DFT results

ScNb2O6 (P21/c); DFT-r2SCAN; density: 5.08 g/cm³